First-principles data

Hf4Al3 (P6/mmm, no. 191) by r2SCAN+rVV10 => ρ_calc 9.97 g/cm3, energy above the convex hull of competing phases -46 meV per atom, cohesive energy of the solid 5.87 eV/atom, density of states at the Fermi energy 0.33 per eV per atom; vs experimental value: density 9.844 g/cm³ (X-ray)
Zr2MoO6 (P-1) by a search for hops corrected in HSE06 (with a learned potential, which alone relaxed some or all structures) => HSE06 migration barrier of interstitial H along the lowest-energy path 0.929 eV
Hg8Cd3TaTe8S4 (Cm, no. 8) by r2SCAN+rVV10 => modulus of rigidity 10 GPa, E 28 GPa
chalcopyrite BeSnAs2(102) (I-42d, no. 122) by r²SCAN => specific surface energy 0.87 J m⁻²
FeAlGe (I4mm) by r²SCAN => ΔEf -0.04 eV/atom
ScNi3B2 (Imma) by r²SCAN => ΔEf -0.56 eV/atom
AlSiS (R-3m, no. 166) by HSE => theoretical lowest direct bandgap 2.17 eV
ordered Sr0.5Ca0.5P (P-62m, no. 189) by HSE => ΔEf -1.18 eV/atom
In8Te12S3 (C2/c, no. 15) by HSE => theoretical E_gap 1.64 eV
Sr5Hg3 (I4/mcm, no. 140) by r²SCAN => ΔEf -0.44 eV/atom
LiPd2Sn(331) (Fm-3m, no. 225) by r²SCAN => E_vac − EF 3.95 eV
scheelite-type SrWO4 by r2SCAN+U => modulus of rigidity 36 GPa, E 92 GPa
Ba8Zn15BeO24 (Fmm2), (111) surface by r²SCAN => specific surface energy 0.86 J m⁻²
Mn5Ni8Sn3 (R-3m, no. 166) by r2SCAN+rVV10 => bulk modulus B 156 GPa
TbPd3Au2 (Cmmm) by r²SCAN => ΔEf -0.67 eV/atom
Li2AgGa2(01-12) (R-3m, no. 166) by r²SCAN => specific surface energy 0.71 J m⁻²
ScTi3N4 (Cmmm, no. 65), neutral nitrogen vacancy, N-rich growth conditions by r²SCAN => formation enthalpy 3.21 eV
Nb2SeF14(100) (P2_1/c, no. 14) by r2SCAN+rVV10 => ionization potential (IP) 10.40 eV
SiSe2 (P2_1/c, no. 14), substitutional lead impurity at the selenium site by the study of a defect (r2SCAN+rVV10, along one configuration coordinate) => defect luminescence FWHM at 300 K 0.38 eV, defect Huang-Rhys factor S 22.4
BaPt (P63/mmc) by r2SCAN with the RPA's correction => RPA-corrected average energy of a set of vacancies 1.57 eV
VCo2Ni(111) (P4/mmm, no. 123) by r²SCAN => r2SCAN E_ads(H2S, molecular) -0.68 eV
chalcopyrite CuGaTe2 (I-42d) by the study of doping limits (r2SCAN, against HSE06's band edges) => n-type dopability limit below the conduction-band minimum (CBM) 0.61 eV, p-type doping limit above the VBM -0.38 eV
BaSrMgTeO6 (F-43m, no. 216) by HSE => theoretical E_gap 4.34 eV
Zr30Nb6C35Cl (Cm, no. 8), without spin polarization by r²SCAN => volume per atom 12.9 Å³/atom